Formula	Symmetry	Method	Enthalpy of mixing ΔH_mix with respect to pure Fd-3m carbon and Fd-3m tin [meV per atom]
zinc-blende tin carbide	F-43m	PET-MAD-S 1.6 (machine-learned potential)	730.4